Simulation summary

amorphous form of HfF4, reaction Hf* + 4 F* + 2 PMe3(g) → Hf vacancy + HfF4(PMe3)2(g) at a top Hf atom (originally bonded to 6 F), 1.39 nm² surface cell by RPBE//r²SCAN+rVV10 (remark: not checked against measurements; one site of one small amorphous model) -> overall reaction energy per removed atom -0.05 eV
amorphous HfO2 with 6.7 F per nm², reaction Hf* + 4 F* + SiH4(g) → Hf vacancy + HfHF3(g) + SiH3F(g) at a top Hf atom (originally bonded to 5 F and 1 O), 1.19 nm² cell by r²SCAN+rVV10 (remark: this method missed its lab check on which materials etch; one patch of a glass that a learned potential made; the surface is metastable, as it has a lower form) -> overall reaction energy per removed atom 5.32 eV
bulk LaF3 (space group P-3c1), etch reaction LaF3(s) + 3 HI(g) → LaI3(g) + 3 HF(g) by r²SCAN+rVV10 -> overall reaction energy per removed atom 4.79 eV
β-phase ZrF4(-111), reaction Zr* + 4 F* + 2 SiBr4(g) → Zr vacancy + ZrF2Br2(g) + 2 SiFBr3(g) at a top Zr atom (originally bonded to 6 F), 1.80 nm² surface cell by r²SCAN+rVV10 (remark: this method missed its lab check on which materials etch) -> overall reaction energy per removed atom 2.00 eV
fluorinated (0001)-oriented alpha-phase Al2O3, fluorine areal density 10.2×10¹⁴ cm⁻², reaction Al* + 3 F* + 3 CH4(g) → Al vacancy + Al(CH3)3(g) + 3 HF(g) at a top Al atom (originally bonded to 3 F and 3 O), rebuilt surface geometry, in-plane cell area 1.37 nm² by HSE06-D3(BJ)//r²SCAN+rVV10 (remark: r2SCAN+rVV10 missed its lab check on which materials etch; the starting site has a lower form; the surface has many rebuilt forms, and lower ones may exist) -> overall reaction energy per removed atom 10.11 eV
fluorinated (10-10)-oriented wurtzite ZnO, fluorine areal density 11.9×10¹⁴ cm⁻², reaction Zn* + 2 F* + PEt3(g) → Zn vacancy + ZnF2(PEt3)(g) at a top Zn atom (originally bonded to 4 F and 1 O), 1.34 nm² surface cell by r²SCAN+rVV10 (remark: not checked against measurements; the surface is metastable, as it has a lower form) -> overall reaction energy per removed atom 1.49 eV
GaF3(01-12) with a single extra GaF3 formula unit, reaction Ga* + 3 F* + 2 Hacac(g) → GaF(acac)2(g) + 2 HF(g) at the added Ga atom (originally bonded to 6 F), 2.01 nm² surface cell by r²SCAN+rVV10 (remark: this method missed its lab check on which materials etch) -> overall reaction energy per removed atom 1.87 eV
fluorinated β-Ga2O3(010), with 11.6 F per nm², reaction Ga* + 3 F* + NMe3(g) → Ga vacancy + GaF3(NMe3)(g) at a top Ga atom (originally bonded to 3 F and 2 O), 1.37 nm² cell by HSE06-D3(BJ)//r²SCAN+rVV10 (remark: not checked against measurements; the surface is metastable, as it has a lower form) -> overall reaction energy per removed atom 2.47 eV
α-AlF3(01-12) decorated with a single added AlF3 unit, reaction Al* + 3 F* + 3 CH4(g) → Al(CH3)3(g) + 3 HF(g) at the added Al atom (originally bonded to 5 F), 1.92 nm² surface cell by RPBE//r²SCAN+rVV10 (remark: r2SCAN+rVV10 missed its lab check on which materials etch) -> overall reaction energy per removed atom 7.42 eV
HfF4(100) surface, reaction Hf* + 4 F* + 3 C2H6(g) → Hf vacancy + HfF(C2H5)3(g) + 3 HF(g) at a top Hf atom (originally bonded to 6 F), 1.52 nm² surface cell by ωB97M-V//r²SCAN+rVV10 (remark: r2SCAN+rVV10 missed its lab check on which materials etch) -> overall reaction energy per removed atom 11.00 eV
ScF3(100) surface at its five-coordinated site, reaction Sc* + 3 F* + 2 Sn(acac)2(g) → Sc vacancy + ScF(acac)2(g) + 2 SnF(acac)(g) at a top Sc atom (originally bonded to 5 F), 1.62 nm² surface cell by r²SCAN+rVV10 (remark: this method missed its lab check on which materials etch; the vacancy's form may be peculiar to r2SCAN+rVV10) -> overall reaction energy per removed atom 3.76 eV
bulk solid SnF4 (space group I4/mmm), etch reaction SnF4(s) + 3 CH4(g) → SnF(CH3)3(g) + 3 HF(g) by r²SCAN+rVV10 -> overall reaction energy per removed atom 4.28 eV
ZnF2(110) with a single extra ZnF2 formula unit, reaction Zn* + 2 F* + 2 CH4(g) → Zn(CH3)2(g) + 2 HF(g) at the added Zn atom (originally bonded to 5 F), 1.65 nm² surface cell by r²SCAN+rVV10 (remark: this method missed its lab check on which materials etch) -> overall reaction energy per removed atom 4.36 eV
NiCl2(10-14) with one added NiCl2 unit, reaction Ni* + 2 Cl* + 2 CO(g) → NiCl2(CO)2(g) at the added Ni atom (originally bonded to 4 Cl), 1.44 nm² cell by ωB97M-V//r²SCAN+rVV10 (remark: not checked against measurements) -> overall reaction energy per removed atom 0.37 eV
YF3(010) surface, reaction Y* + 3 F* + CH3OH(g) → Y vacancy + YF2(OCH3)(g) + HF(g) at a top Y atom (originally bonded to 8 F), 1.66 nm² surface cell by ωB97M-V//r²SCAN+rVV10 (remark: r2SCAN+rVV10 missed its lab check on which materials etch) -> overall reaction energy per removed atom 7.20 eV